DFT-r2SCAN predicts that an O atom (bonded to 3 Ga; 3.85 Å from the defect) at interstitial H (charge -1; as a hydroxyl; nearest metals Zn at 2.5 Å, Ga at 2.5 Å, Ga at 2.6 Å, Ga at 2.6 Å and Ga at 2.8 Å) in amorphous Ga-Zn oxide (Ga:Zn = 5:1) (remark: such values missed their lab check; a learned potential made the glass; metals trap two of the electrons) has a C_Q(¹⁷O) of 5.72 MHz and an asymmetry parameter η of the electric field gradient tensor of 0.54.